Q: What does DFT-HSE06 give for CsI3Zn (C2/m)?
A: The mean atomic volume is 47.4 A^3/atom.

Q: What does DFT-PBEsol give for LaYBi2 (R-3m)?
A: The mean atomic volume is 32.7 A^3/atom.

Task: estimate the EAM (force field) result for Ti2Co3NiAl10 (Amm2) (remark: doubtful: it relaxed to a cell whose proportions differ from the given one's by over 8%).
Answer: mean atomic volume 15.4 A^3/atom

Task: estimate the DFT-HSE06 result for GeN8Si3Sn2 (Cc).
Answer: mean atomic volume 12.6 A^3/atom

Q: What does PET-MAD-S 1.6 (machine-learned potential) give for Al2BaSe4 (Cccm)?
A: The mean atomic volume is 29.2 A^3/atom.

Task: estimate the MACE-MPA-0 (machine-learned potential) result for CsK2Sb (Fm-3m).
Answer: mean atomic volume 39.9 A^3/atom

Task: estimate the PET-OMat-S (machine-learned potential) result for Ni4Hg3Ge (Fmmm).
Answer: mean atomic volume 15.0 A^3/atom

Task: estimate the DFT (LDA) result for Rh8In (I4/mmm).
Answer: mean atomic volume 13.9 A^3/atom